Simulation summary

HoMn2Si2 (space group I4/mmm), germanium on the silicon site (Ge_Si), 25% Ge doping by PBEsol+DMFT -> largest screened d-shell local moment in the paramagnetic phase 1.863 Bohr magnetons, maximum short-time (τ = 0) d-shell moment 2.568 Bohr magnetons
D019 MoCo3, Na substituting for Co, 1 in 18 by PBEsol+DMFT -> largest screened d-shell local moment in the paramagnetic phase 0.256 Bohr magnetons, maximum short-time (τ = 0) d-shell moment 1.779 Bohr magnetons
Y4FeGe8 (space group Pmm2), gallium on the germanium site (Ga_Ge) (site 1 of 8), 1-in-16 replacement by PBEsol+DMFT -> largest screened d-shell local moment in the paramagnetic phase 1.100 Bohr magnetons, maximum short-time (τ = 0) d-shell moment 1.976 Bohr magnetons
Hf3TiAl8 (space group R3m), niobium on the hafnium site (Nb_Hf) (next to 12 Al, 1 Hf and 3 Ti), 1-in-12 replacement by PBEsol+DMFT -> largest screened d-shell local moment in the paramagnetic phase 0.187 Bohr magnetons, maximum short-time (τ = 0) d-shell moment 1.754 Bohr magnetons
TiTaO4, (010) surface slab, thickness ≈ 11 Å, indices referred to the ordered cell, S substituted for the outermost O by PBEsol+DMFT -> largest screened d-shell local moment in the paramagnetic phase 0.916 Bohr magnetons, maximum short-time (τ = 0) d-shell moment 1.384 Bohr magnetons
MnPd8 (space group I4/mmm) by PBEsol+DMFT -> largest screened d-shell local moment in the paramagnetic phase 4.132 Bohr magnetons, maximum short-time (τ = 0) d-shell moment 4.207 Bohr magnetons
TiV2Mo (space group F-43m) by PBEsol+DMFT -> largest screened d-shell local moment in the paramagnetic phase 0.860 Bohr magnetons, maximum short-time (τ = 0) d-shell moment 2.095 Bohr magnetons, quasiparticle mass enhancement 1.446
Fe4Pt3Ni7 (space group P4/mmm), manganese on the nickel site (Mn_Ni) (site 1 of 4), 14.3% Mn doping by PBEsol+DMFT -> largest screened d-shell local moment in the paramagnetic phase 3.245 Bohr magnetons, maximum short-time (τ = 0) d-shell moment 3.488 Bohr magnetons
CuCoTiSe4 (space group Imma) by PBEsol+DMFT -> largest screened d-shell local moment in the paramagnetic phase 0.166 Bohr magnetons, maximum short-time (τ = 0) d-shell moment 1.462 Bohr magnetons, quasiparticle mass enhancement 1.239
Y3CoAl3Sn2 (space group P-62m) by PBEsol+DMFT -> largest screened d-shell local moment in the paramagnetic phase 0.161 Bohr magnetons, maximum short-time (τ = 0) d-shell moment 1.417 Bohr magnetons, quasiparticle mass enhancement 1.112
La3Fe2B2N3 (space group I4/mmm) by PBEsol+DMFT -> largest screened d-shell local moment in the paramagnetic phase 1.493 Bohr magnetons, maximum short-time (τ = 0) d-shell moment 2.232 Bohr magnetons, quasiparticle mass enhancement 3.855
Mn3Zn2Ga2 (space group C2/m) by PBEsol+DMFT -> largest screened d-shell local moment in the paramagnetic phase 2.720 Bohr magnetons, maximum short-time (τ = 0) d-shell moment 3.075 Bohr magnetons
HfGeO4 (space group I41/a), Cu substituting for Hf, 1 in 8 by PBEsol+DMFT -> largest screened d-shell local moment in the paramagnetic phase 0.504 Bohr magnetons, maximum short-time (τ = 0) d-shell moment 0.920 Bohr magnetons
CuPN2 (space group I-42d), cobalt on the phosphorus site (Co_P), 1-in-8 replacement by PBEsol+DMFT -> largest screened d-shell local moment in the paramagnetic phase 1.109 Bohr magnetons, maximum short-time (τ = 0) d-shell moment 1.766 Bohr magnetons
HoCoIn5 (space group P4/mmm) by PBEsol+DMFT -> largest screened d-shell local moment in the paramagnetic phase 0.115 Bohr magnetons, maximum short-time (τ = 0) d-shell moment 1.371 Bohr magnetons
IrCo4Ni3(11-20) surface (space group P3m1), 3.8-Å-thick slab by PBEsol+DMFT -> largest screened d-shell local moment in the paramagnetic phase 1.633 Bohr magnetons, maximum short-time (τ = 0) d-shell moment 1.889 Bohr magnetons, quasiparticle mass enhancement 3.830
D88 V5Si3 by PBEsol+DMFT -> largest screened d-shell local moment in the paramagnetic phase 0.468 Bohr magnetons, maximum short-time (τ = 0) d-shell moment 1.955 Bohr magnetons
Fe4Co3NiB4 (space group Amm2) by PBEsol+DMFT -> largest screened d-shell local moment in the paramagnetic phase 0.891 Bohr magnetons, maximum short-time (τ = 0) d-shell moment 1.938 Bohr magnetons
SrRuNiO6 (space group P312), Mn substituting for Ru, 25% Mn by PBEsol+DMFT -> largest screened d-shell local moment in the paramagnetic phase 2.676 Bohr magnetons, maximum short-time (τ = 0) d-shell moment 2.957 Bohr magnetons
Hf2WCr3 (space group R-3m) by PBEsol+DMFT -> largest screened d-shell local moment in the paramagnetic phase 0.145 Bohr magnetons, maximum short-time (τ = 0) d-shell moment 2.028 Bohr magnetons
Hf2Co6B (space group P4/mmm), Zr substituting for Hf, 1 in 8 by PBEsol+DMFT -> largest screened d-shell local moment in the paramagnetic phase 0.321 Bohr magnetons, maximum short-time (τ = 0) d-shell moment 1.448 Bohr magnetons
Co6Pd2Ni (space group C2/m) by PBEsol+DMFT -> largest screened d-shell local moment in the paramagnetic phase 1.114 Bohr magnetons, maximum short-time (τ = 0) d-shell moment 1.718 Bohr magnetons, quasiparticle mass enhancement 2.727
Ti5Ga11 (space group P4mm) by PBEsol+DMFT -> largest screened d-shell local moment in the paramagnetic phase 0.185 Bohr magnetons, maximum short-time (τ = 0) d-shell moment 1.644 Bohr magnetons
Co2AgCu (space group I4/mmm), neutral missing silver atom (v_Ag), 36-atom supercell by PBEsol+DMFT -> largest screened d-shell local moment in the paramagnetic phase 1.570 Bohr magnetons, maximum short-time (τ = 0) d-shell moment 1.836 Bohr magnetons